Computed values

ReWS₂Se₂ (P6̄m2, no. 187), +2% uniaxial strain along [1-100], other dimensions held by DFT-LDA (remark: doubtful: it includes the strain energy of another functional's geometry) → energy relative to the unstrained structure 19.93 meV per atom
Ba₂SrTi₃O₉ (Pm, no. 6), +2.4% biaxial strain in the (001) plane by MACE-MPA-0+D3(BJ) (machine-learned potential) → energy relative to the unstrained structure 8.386 meV per atom, mean in-plane normal stress in the tension-positive convention 4.278 GPa
In₃AlAs₄ (R3m, no. 160), +1.5% biaxial strain in the (0001) plane, other dimensions held by DFT (PBE) → energy relative to the unstrained structure 4.797 meV per atom, mean in-plane normal stress in the tension-positive convention 1.779 GPa
WMoSe₄ (Pmmn, no. 59), +0.5% uniaxial strain along [010] by GFN1-xTB (tight binding) → energy relative to the unstrained structure 0.110 meV per atom, longitudinal stress in uniaxial tension (+) or compression (−) 0.355 GPa
K₂TaNbO₆ (P4/mmm, no. 123), +2.4% shear strain between [100] and [001] by r2SCAN+rVV10 → energy relative to the unstrained structure 2.343 meV per atom, stress in shear 2.440 GPa
Cs₄PbCl₆ (R3̄c, no. 167), -2.4% biaxial strain in the (11-20) plane, other dimensions held by DFT (PBE) → energy relative to the unstrained structure 5.629 meV per atom, mean in-plane normal stress in the tension-positive convention -0.824 GPa
HfZr₃C₄ (Pm3̄m, no. 221), -1% uniaxial strain along [111] by SevenNet-0 (machine-learned potential) → energy relative to the unstrained structure 1.290 meV per atom, longitudinal stress in uniaxial tension (+) or compression (−) -3.159 GPa
RhCuAl₂ (P4/mmm, no. 123), +2% biaxial strain in the (001) plane, other dimensions held by PET-OMAD-S (machine-learned potential) → energy relative to the unstrained structure 10.01 meV per atom, mean in-plane normal stress in the tension-positive convention 5.858 GPa